Cs3AuCl2 [I4/mmm] / N12 / mean electron mass: 0.47 electron masses
orthorhombic V-Al-Zn compound V2Al5Zn [No. 65] / GGA-PBEsol / transverse speed of sound in a polycrystal: 4.755 km/s / elastic Debye temperature: 643.0 K
tetragonal Mg2CdZnO4 (magnesium cadmium zinc oxide) [No. 115], pressurized to 2 GPa / GW (G₀W₀@r2SCAN) / calculated band gap: 3.30 eV
tetragonal LiBaAlSb2 (lithium barium aluminum antimonide) [No. 119] / LAK (remark: doubtful: it includes the strain energy of another functional's geometry) / energy of formation: -0.70 eV per atom